Computed values

Q: What does HSE06 give for a (001) slab of Ag3P7Sn (space group No. 11) (terminated by 3 Ag over 3 P, from the bulk band edges)?
A: The electron affinity (EA) is 3.77 eV.

Q: What does r2SCAN+U give for a (101) slab of Ca3Mn2O6 (space group No. 139) (terminated by MnO over O, from the bulk band edges)?
A: The electron affinity (EA) is 2.86 eV.

Task: estimate the HSE06 result for a (100) slab of double perovskite Ba2CaIrO6 (terminated by O over 2 Ba, from the bulk band edges).
Answer: electron affinity (EA) 3.19 eV

Q: What does HSE06 give for a (101) slab of Hf2NiRuSb2 (space group No. 122) (terminated by HfSb over Ru, HfSb and Ru, from the bulk band edges)?
A: The electron affinity (EA) is 3.72 eV.

Q: What does r2SCAN give for a (010) slab of GePtSe (space group No. 29) (terminated by Se over Pt, from the bulk band edges)?
A: The electron affinity (EA) is 5.14 eV.

Q: What does HSE06 give for the (110) surface of BeAl2SiN4 (space group I-42m) (ending in Al2N2 over BeSiN2, from the bulk band edges)?
A: The electron affinity (EA) is 1.84 eV.

Task: estimate the r2SCAN+rVV10 result for the (010) surface of C10H12Br10S8 (space group P-1) (ending in 2 H over S, from the bulk band edges).
Answer: electron affinity (EA) 4.35 eV

Q: What does HSE06 give for a (001) slab of Fe2MgO4 (space group No. 63) (terminated by MgO over O, from the bulk band edges)?
A: The electron affinity (EA) is 4.50 eV.

Task: estimate the r2SCAN+rVV10 result for a (100) slab of K2Te3 (space group No. 62) (terminated by Te over K2Te, from the bulk band edges).
Answer: electron affinity (EA) 4.08 eV

Q: What does r2SCAN+rVV10 give for the (010) surface of Cu2SiTe3 (space group Cc) (ending in half a plane of Cu2Te2 over CuSiTe2, from the bulk band edges)?
A: The electron affinity (EA) is 4.15 eV.

Task: estimate the r2SCAN result for the (010) surface of CsSb2F7 (space group C2/c) (ending in 2 F over F, from the bulk band edges).
Answer: electron affinity (EA) 2.52 eV

Q: What does r2SCAN+U give for a (01-12) slab of CaCrF6 (space group No. 148) (terminated by F over 2 F, from the bulk band edges)?
A: The electron affinity (EA) is 7.43 eV.

Task: estimate the HSE06 result for a (100) slab of lisiguangite (BiCuPtS3) (terminated by Bi over Cu, 3 S, Bi, 2 Pt, Cu and 3 S, from the bulk band edges).
Answer: electron affinity (EA) 2.40 eV

Q: What does HSE06 give for a (100) slab of BF7Sn2 (space group No. 62) (terminated by 2 F over SnB, F, 2 F, F and F, from the bulk band edges)?
A: The electron affinity (EA) is 2.27 eV.

Experimentally, CSi (phase not stated) has an electron affinity of 4 eV.
Q: What does HSE06 give for a (01-12) slab of 57R-CSi (space group No. 160) (terminated by CSi (out of Si3C3) over CSi (out of Si4C4), a half-occupied layer of Si4C4, Si4C4, Si3C3 (out of Si4C4) and Si3C3, from the bulk band edges)?
A: The electron affinity (EA) is 3.76 eV.

Q: What does r2SCAN+rVV10 give for a (010) slab of BaSe4SrTi (space group No. 11) (terminated by Se over BaSrTiSe2, from the bulk band edges)?
A: The electron affinity (EA) is 3.94 eV.

Q: What does HSE06 give for a (10-10) slab of CdI2-type GeI2 (terminated by I over Ge, from the bulk band edges)?
A: The electron affinity (EA) is 3.60 eV.

In the lab, GaN (P63mc) shows an electron affinity of 4.1 eV (n-type).
Task: estimate the HSE06 result for a (110) slab of zinc-blende GaN (terminated by GaN over GaN, from the bulk band edges).
Answer: electron affinity (EA) 3.52 eV

Q: What does r2SCAN give for a (001) slab of CsO8P2Ta (space group No. 12) (terminated by a half-occupied layer of Cs over O, from the bulk band edges)?
A: The electron affinity (EA) is 1.84 eV.

Task: estimate the r2SCAN result for the (10-11) surface of La2TeF4 (space group R-3m) (ending in F over La, from the bulk band edges).
Answer: electron affinity (EA) 2.33 eV

Task: estimate the r2SCAN result for a (103) slab of AgCuHgSe4Si (space group No. 82) (terminated by Se over Si, from the bulk band edges).
Answer: electron affinity (EA) 5.15 eV

Task: estimate the r2SCAN+rVV10 result for a (0001) slab of As4GeSe7 (space group No. 164) (terminated by Se over As, Se and As, from the bulk band edges).
Answer: electron affinity (EA) 4.72 eV

Q: What does HSE06 give for a (001) slab of O8SeTe3 (space group No. 2) (terminated by O over Se, from the bulk band edges)?
A: The electron affinity (EA) is 2.79 eV.

Task: estimate the HSE06 result for a (001) slab of Ca2CrO6Ta (space group No. 14) (terminated by 2 O over CrTa, from the bulk band edges).
Answer: electron affinity (EA) 2.14 eV

Q: What does HSE06 give for a (01-15) slab of BaCa2O8V2 (space group No. 148) (terminated by O over O and O, from the bulk band edges)?
A: The electron affinity (EA) is 2.83 eV.

Q: What does HSE06 give for a (102) slab of CuLaOS (space group No. 129) (terminated by CuO over LaS, from the bulk band edges)?
A: The electron affinity (EA) is 1.56 eV.

Q: What does r2SCAN+U give for a (01-12) slab of F6NiPb (space group No. 148) (terminated by F over 2 F, from the bulk band edges)?
A: The electron affinity (EA) is 7.46 eV.

Q: What does HSE06 give for a (001) slab of CaCrF5 (space group No. 15) (terminated by a half-occupied layer of CaF over F, from the bulk band edges)?
A: The electron affinity (EA) is 3.13 eV.

Q: What does r2SCAN+rVV10 give for a (001) slab of C8H10K4O13 (space group No. 5) (terminated by H over KO2, from the bulk band edges)?
A: The electron affinity (EA) is 0.98 eV.

Q: What does r2SCAN give for the (120) surface of NaEuAsS4 (space group Ama2) (ending in half a plane of S over half a plane of EuS2, half a plane of S and As, from the bulk band edges)?
A: The electron affinity (EA) is 4.77 eV.

Task: estimate the r2SCAN result for a (001) slab of Cd2CuInS4 (space group No. 121) (terminated by a half-occupied layer of Cd over 2 S, from the bulk band edges).
Answer: electron affinity (EA) 4.14 eV

Task: estimate the HSE06 result for a (011) slab of B13C2Li (space group No. 74) (terminated by Li over 2 B, from the bulk band edges).
Answer: electron affinity (EA) 1.59 eV